Calculated properties

Y₄SiTe₃ in Cmmm
functional: HSE06
computed Eg (with SOC): 0.00 eV

In2S in P31m
functional: HSE06
computed Eg (with SOC): 0.00 eV

NbTeSe₄ in C2/c
functional: HSE06
computed Eg (with SOC): 0.00 eV

CrSnTe₃ in R3̄
functional: r2SCAN+rVV10
computed Eg (with SOC): 0.00 eV

La₂Cu₄AlSn₃ in P4̄m2
functional: r2SCAN
computed Eg (with SOC): 0.00 eV

Sr₁₀Mg₅W₃Mo₂O₃₀ in I4/m
functional: HSE06
computed Eg (with SOC): 3.65 eV

La₂Ir₅AlB₂ in P4/mbm
functional: r2SCAN
computed Eg (with SOC): 0.00 eV

ScPtCu2 in I4/mmm
functional: r2SCAN
computed Eg (with SOC): 0.00 eV

Ga₅Sn in Immm
functional: r2SCAN
computed Eg (with SOC): 0.00 eV

Ta₂WCr in Fm3̄m
functional: r2SCAN
computed Eg (with SOC): 0.00 eV

RuIrZn₆ in Pmm2
functional: r2SCAN
computed Eg (with SOC): 0.00 eV

Heusler Ir₂MnAl in Fm3̄m
functional: r2SCAN
computed Eg (with SOC): 0.00 eV